Compound & Space group & Case & observed & Theory & Remark & Result \\
\hline
Ba$_3$Fe$_2$O$_6$ & No. 139 & - & - & PBE & doubtful: it includes the strain energy of another functional's geometry & E$_{form}$ -2.04 eV per atom \\
α-Si$_3$N$_4$ & No. 159 & ε$_{biax}$ = +2.4% in the (0001) plane, all other strains zero & Si3N4 (amorphous): electron mass 0.5 m_e (film, approximate value) & GFN1-xTB (tight binding) & - & conduction-band effective mass 0.86 m_e \\